Within DFT (r2SCAN), Zr-doped cubic SrTiO3 (Pm-3m) with 12.5% of the Ti sites substituted (2.1×10²¹ cm⁻³) (periodic array of neutral dopants, at the undoped r2SCAN lattice, no spin-orbit coupling) (remark: not checked against measurements; forms that distort the whole host were lower) is found to have a dopant scattering potential for electrons (rms matrix element times cell volume, between states 0.80 Å⁻¹ apart and 0.09 eV from the band edge) of 77 eV Å³.
hexagonal GaN (P63mc) with In substituting for 2.78% of the Ga atoms (1.2×10²¹ cm⁻³) (periodic array of neutral dopants, at the undoped r2SCAN lattice, no spin-orbit coupling) was studied in LAK on r²SCAN geometries (remark: not checked against measurements), where its dopant scattering potential for electrons (rms matrix element times cell volume, between states 0.61 Å⁻¹ apart and 1.21 eV from the band edge) equals 41 eV Å³.
Within DFT (r2SCAN), anatase TiO2 (I41/amd) containing 4.6×10²⁰ cm⁻³ substitutional Zr on Ti sites (1.56% site fraction) (periodic array of neutral dopants, at the undoped r2SCAN lattice, no spin-orbit coupling) (remark: not checked against measurements) is found to have a dopant scattering potential for electrons (rms matrix element times cell volume, between states 0.66 Å⁻¹ apart and 0.12 eV from the band edge) of 36 eV Å³.
Within LAK on r²SCAN geometries, AlAs (F-43m) with Se on 1.56% of the As sites (3.4×10²⁰ cm⁻³) (periodic array of neutral dopants, at the undoped r2SCAN lattice, no spin-orbit coupling) (remark: not checked against measurements) is found to have a dopant scattering potential for electrons (rms matrix element times cell volume, between states 1.11 Å⁻¹ apart and 0.00 eV from the band edge) of 77 eV Å³.
Within DFT (r2SCAN), hexagonal ZnO (P63mc) in which Sr substitutes for 1.39% of the Zn (dopant concentration 5.9×10²⁰ cm⁻³) (periodic array of neutral dopants, at the undoped r2SCAN lattice, no spin-orbit coupling) (remark: not checked against measurements) is found to have a dopant scattering potential for electrons (rms matrix element times cell volume, between states 0.40 Å⁻¹ apart and 0.54 eV from the band edge) of 56 eV Å³.
GaAs (F-43m) with Tl replacing 1.56% of the Ga atoms (3.4×10²⁰ cm⁻³) (periodic array of neutral dopants, at the undoped r2SCAN lattice, no spin-orbit coupling) was studied in LAK on r²SCAN geometries (remark: not checked against measurements), where its dopant scattering potential for electrons (rms matrix element times cell volume, between states 0.96 Å⁻¹ apart and 0.43 eV from the band edge) equals 10 eV Å³.
InGaZnO4 (R3m) with B on 6.25% of the Zn sites (7.7×10²⁰ cm⁻³) (crystal with Ga and Zn in separate layers, periodic array of neutral dopants, at the undoped r2SCAN lattice, site symmetry m, no spin-orbit coupling) was studied in DFT (r2SCAN) (remark: not checked against measurements; another form is close in energy, and other methods may prefer it), where its dopant scattering potential for electrons (rms matrix element times cell volume, between states 0.60 Å⁻¹ apart and 1.09 eV from the band edge) equals 14 eV Å³.
GaSb (F-43m) with Se on 3.12% of the Sb sites (5.5×10²⁰ cm⁻³) (periodic array of neutral dopants, at the undoped r2SCAN+rVV10 lattice, no spin-orbit coupling) was studied in TASK on r²SCAN geometries (remark: not checked against measurements), where its dopant scattering potential for electrons (rms matrix element times cell volume, between states 0.89 Å⁻¹ apart and 0.14 eV from the band edge) equals 180 eV Å³.
Y-doped cubic SrTiO3 (Pm-3m) with 6.25% of the Sr sites substituted (1.0×10²¹ cm⁻³) (periodic array of neutral dopants, at the undoped r2SCAN lattice, no spin-orbit coupling) was studied in HSE06 on r²SCAN geometries (remark: not checked against measurements; forms that distort the whole host were lower), where its dopant scattering potential for electrons (rms matrix element times cell volume, between states 0.80 Å⁻¹ apart and 0.09 eV from the band edge) equals 7 eV Å³.
Within LAK on r²SCAN geometries, InSb (F-43m) with Te on 1.56% of the Sb sites (2.3×10²⁰ cm⁻³) (periodic array of neutral dopants, at the undoped r2SCAN+rVV10 lattice, no spin-orbit coupling) (remark: not checked against measurements) is found to have a dopant scattering potential for electrons (rms matrix element times cell volume, between states 0.83 Å⁻¹ apart and 0.75 eV from the band edge) of 110 eV Å³.
ZnSe (F-43m) with Al on 6.25% of the Zn sites (1.4×10²¹ cm⁻³) (periodic array of neutral dopants, at the undoped r2SCAN lattice, no spin-orbit coupling) was studied in LAK on r²SCAN geometries (remark: not checked against measurements), where its dopant scattering potential for electrons (rms matrix element times cell volume, between states 1.11 Å⁻¹ apart and 1.25 eV from the band edge) equals 13 eV Å³.
GaAlAs2 (P-4m2) with S on 6.25% of the As sites (1.4×10²¹ cm⁻³) (ordered alloy, periodic array of neutral dopants, at the undoped r2SCAN lattice, no spin-orbit coupling) was studied in LAK on r²SCAN geometries (remark: not checked against measurements), where its dopant scattering potential for electrons (rms matrix element times cell volume, between states 1.11 Å⁻¹ apart and 0.00 eV from the band edge) equals 58 eV Å³.
Within HSE06 on r²SCAN geometries, hexagonal GaN (P63mc) with As substituting for 6.25% of the N atoms (2.7×10²¹ cm⁻³) (periodic array of neutral dopants, at the undoped r2SCAN lattice, no spin-orbit coupling) (remark: not checked against measurements) is found to have a dopant scattering potential for electrons (rms matrix element times cell volume, between states 0.61 Å⁻¹ apart and 1.21 eV from the band edge) of 61 eV Å³.
Within LAK on r²SCAN geometries, F-doped rutile GeO2 (P42/mnm) with 1.04% of the O sites substituted (7.5×10²⁰ cm⁻³) (periodic array of neutral dopants, at the undoped r2SCAN lattice, no spin-orbit coupling) (remark: not checked against measurements) is found to have a dopant scattering potential for electrons (rms matrix element times cell volume, between states 0.62 Å⁻¹ apart and 1.07 eV from the band edge) of 71 eV Å³.
Within DFT (r2SCAN), AlSb (space group F-43m) doped with Te to 1.1×10²¹ cm⁻³ (6.25% substitution of Sb) (periodic array of neutral dopants, at the undoped r2SCAN+rVV10 lattice, no spin-orbit coupling) (remark: not checked against measurements) is found to have a dopant scattering potential for electrons (rms matrix element times cell volume, between states 1.02 Å⁻¹ apart and 0.02 eV from the band edge) of 49 eV Å³.
hexagonal InN (P63mc) with S substituting for 6.25% of the N atoms (2.0×10²¹ cm⁻³) (periodic array of neutral dopants, at the undoped r2SCAN lattice, no spin-orbit coupling) was studied in TASK on r²SCAN geometries (remark: not checked against measurements), where its dopant scattering potential for electrons (rms matrix element times cell volume, between states 0.55 Å⁻¹ apart and 1.44 eV from the band edge) equals 41 eV Å³.